According to HSE, a nitrogen–vacancy defect pair (N_O–Va_O) in beta-gallium oxide (on O bonded to 4 Ga at 2.01 Å on average and O bonded to 3 Ga at 1.87 Å on average, magnetization 1 μB per cell at charge +2 and 0 μB per cell at charge +1, not the lowest-energy form at charge +1) (remark: such energies were too low in their lab check) has a vertical emission energy if radiative (electron capture at charge +2) of 0.81 eV and a vertical photoionization energy (electron release from charge +1) of 3.03 eV.
At the HSE level, the tantalum interstitial (Ta_i) in beta-silicon nitride (net spin moment: 1 μB for charge 0, 0 μB for charge -1, metastable defect configuration for charge -1) (remark: one charge is never the lowest (negative U); such energies were too low in their lab check) shows a vertical emission energy if radiative (electron capture at charge 0) of 0.10 eV, a vertical photoionization energy (electron release from charge -1) of 1.03 eV, a vertical emission energy if radiative (hole capture at charge -1) of 4.74 eV and a vertical photoionization energy (hole release from charge 0) of 5.67 eV.
According to HISS, Mg on Zr's site in monoclinic ZrO2 in P21/c (net spin 1 μB at charge -1 and 0 μB at charge -2) (remark: one charge is never the lowest (negative U); such values missed their lab check) has a vertical emission energy if radiative (electron capture at charge -1) of 2.92 eV and a vertical photoionization energy (electron release from charge -2) of 6.01 eV.
According to DD-r2SCAN, antimony on the lanthanum site (Sb_La) in A-type lanthanum oxide (net magnetization 1 μB (q = +1), 0 μB (q = 0)) (remark: one charge is never the lowest (negative U); such values missed their lab check) has a vertical emission energy if radiative (electron capture at charge +1) of 2.39 eV and a vertical photoionization energy (electron release from charge 0) of 4.85 eV.
At the HSE level, arsenic on the oxygen site (As_O) in alpha-alumina (net spin moment: 0 μB for charge +3, 1 μB for charge +2, metastable defect configuration for charge +2) (remark: it has rearranged away from the named sites; one charge is never the lowest (negative U); such energies were too low in their lab check) shows a vertical emission energy if radiative (electron capture at charge +3) of 1.83 eV, a vertical photoionization energy (electron release from charge +2) of 5.56 eV, a vertical emission energy if radiative (hole capture at charge +2) of 2.55 eV and a vertical photoionization energy (hole release from charge +3) of 6.29 eV.
At the HISS level, iridium on the titanium site (Ir_Ti) in rutile (titanium dioxide) (net magnetization 3 μB (q = +2), 2 μB (q = +1)) (remark: depends on the cell's size; the host also self-traps holes; such values missed their lab check) shows a vertical emission energy if radiative (hole capture at charge +1) of 0.35 eV and a vertical photoionization energy (hole release from charge +2) of 2.19 eV.
At the DD-r2SCAN level, a carbon–hydrogen defect pair (C_O–H_i) in bixbyite indium oxide (net magnetization 1 μB (q = 0), 0 μB (q = -1)) (remark: one charge is never the lowest (negative U); the host also self-traps holes; such values missed their lab check) shows a vertical emission energy if radiative (hole capture at charge -1) of 1.91 eV.
At the HISS level, Cl on C's site in C in Fd-3m (net spin 2 μB at charge +1 and 3 μB at charge 0) (remark: the spin is unsure; such values missed their lab check) shows a vertical emission energy if radiative (electron capture at charge +1) of 2.00 eV, a vertical photoionization energy (electron release from charge 0) of 3.70 eV, a vertical emission energy if radiative (hole capture at charge 0) of 2.32 eV and a vertical photoionization energy (hole release from charge +1) of 4.01 eV.
According to DD-r2SCAN, a phosphorus–carbon defect pair (P_C–C_i) in 4H-silicon carbide (hexagonal C site, spin moment 1 μB in charge state 0 and 0 μB in charge state -1) (remark: such values missed their lab check) has a vertical emission energy if radiative (electron capture at charge 0) of 0.62 eV, a vertical photoionization energy (electron release from charge -1) of 1.47 eV, a vertical emission energy if radiative (hole capture at charge -1) of 2.03 eV and a vertical photoionization energy (hole release from charge 0) of 2.88 eV.
At the HISS level, a calcium–hydrogen defect pair (Ca_Al–H_i) in wurtzite aluminum nitride in P63mc (net magnetization 1 μB (q = -1), 0 μB (q = -2)) (remark: one charge is never the lowest (negative U); the pair isn't bound at some charges; such values missed their lab check) shows a vertical emission energy if radiative (electron capture at charge -1) of 1.87 eV, a vertical photoionization energy (electron release from charge -2) of 4.70 eV, a vertical emission energy if radiative (hole capture at charge -2) of 1.92 eV and a vertical photoionization energy (hole release from charge -1) of 4.75 eV.
At the r²SCAN level, a calcium–vacancy defect pair (Ca_Ga–Va_Ga) in wurtzite gallium nitride in P63mc (net magnetization 2 μB (q = -2), 1 μB (q = -3)) (remark: one charge is never the lowest (negative U); the pair isn't bound at some charges; such energies were too low in their lab check) shows a vertical emission energy if radiative (electron capture at charge -2) of 0.35 eV, a vertical photoionization energy (electron release from charge -3) of 1.12 eV, a vertical emission energy if radiative (hole capture at charge -3) of 1.25 eV and a vertical photoionization energy (hole release from charge -2) of 2.01 eV.
According to HISS, W on Hf's site in HfO2 in Pca21 (net spin 0 μB at charge +2 and 1 μB at charge +1) (remark: such values missed their lab check) has a vertical emission energy if radiative (electron capture at charge +2) of 2.55 eV, a vertical photoionization energy (electron release from charge +1) of 4.68 eV, a vertical emission energy if radiative (hole capture at charge +1) of 2.29 eV and a vertical photoionization energy (hole release from charge +2) of 4.42 eV.
According to HISS, Sn on Zn's site next to interstitial H in wurtzite ZnO in P63mc (net spin 1 μB at charge +2 and 0 μB at charge +1) (remark: one charge is never the lowest (negative U); the pair isn't bound at some charges; such values missed their lab check) has a vertical emission energy if radiative (electron capture at charge +2) of 0.99 eV, a vertical photoionization energy (electron release from charge +1) of 2.99 eV, a vertical emission energy if radiative (hole capture at charge +1) of 0.47 eV and a vertical photoionization energy (hole release from charge +2) of 2.47 eV.
According to DD-r2SCAN, oxygen on the nitrogen site (O_N) in sinoite (disilicon dinitride oxide) (net spin moment: 1 μB for charge 0, 0 μB for charge -1, metastable defect configuration for charge -1) (remark: one charge is never the lowest (negative U); such values missed their lab check) has a vertical emission energy if radiative (electron capture at charge 0) of 0.98 eV, a vertical photoionization energy (electron release from charge -1) of 4.04 eV, a vertical emission energy if radiative (hole capture at charge -1) of 4.01 eV and a vertical photoionization energy (hole release from charge 0) of 7.07 eV.
According to HSE, Mn on Y's site in C-type Y2O3 (on the Y site with 6 O neighbours at a mean 2.28 Å, net spin 3 μB at charge +1 and 4 μB at charge 0) (remark: such energies were too low in their lab check) has a vertical emission energy if radiative (electron capture at charge +1) of 2.08 eV and a vertical photoionization energy (electron release from charge 0) of 5.22 eV.
At the HISS level, a platinum–sulfur defect pair (Pt_Si–S_Si) in diamond cubic silicon (net magnetization 0 μB (q = +2), 1 μB (q = +1)) (remark: such values missed their lab check) shows a vertical emission energy if radiative (electron capture at charge +2) of 0.89 eV, a vertical photoionization energy (electron release from charge +1) of 1.17 eV, a vertical emission energy if radiative (hole capture at charge +1) of 0.25 eV and a vertical photoionization energy (hole release from charge +2) of 0.53 eV.
At the HISS level, Sb on Hf's site in HfZrO4 in Pc (net spin 0 μB at charge +1 and 1 μB at charge 0) (remark: one charge is never the lowest (negative U); the host also self-traps holes; such values missed their lab check) shows a vertical emission energy if radiative (hole capture at charge 0) of 2.62 eV and a vertical photoionization energy (hole release from charge +1) of 6.13 eV.
At the r²SCAN level, a germanium–sodium defect pair (Ge_Si–Na_i) in alpha-quartz silica in P3221 (net spin moment: 1 μB for charge 0, 0 μB for charge -1, metastable defect configuration for charge 0) (remark: it has rearranged away from the named sites; one charge is never the lowest (negative U); such energies were too low in their lab check) shows a vertical emission energy if radiative (electron capture at charge 0) of 2.10 eV, a vertical photoionization energy (electron release from charge -1) of 4.71 eV, a vertical emission energy if radiative (hole capture at charge -1) of 1.90 eV and a vertical photoionization energy (hole release from charge 0) of 4.51 eV.
At the r²SCAN level, chromium on the germanium site (Cr_Ge) in rutile germanium dioxide in P42/mnm (net magnetization 1 μB (q = +1), 2 μB (q = 0)) (remark: one charge would lose its carrier to a band; such energies were too low in their lab check) shows a vertical emission energy if radiative (electron capture at charge +1) of 1.82 eV and a vertical photoionization energy (hole release from charge +1) of 0.68 eV.
At the HISS level, silver on the titanium site (Ag_Ti) in tetragonal strontium titanate (net magnetization 1 μB (q = -2), 0 μB (q = -3)) (remark: depends on the cell's size; may include a distortion of the host itself; such values missed their lab check) shows a vertical emission energy if radiative (electron capture at charge -2) of 0.23 eV, a vertical photoionization energy (electron release from charge -3) of 2.54 eV, a vertical emission energy if radiative (hole capture at charge -3) of 1.52 eV and a vertical photoionization energy (hole release from charge -2) of 3.83 eV.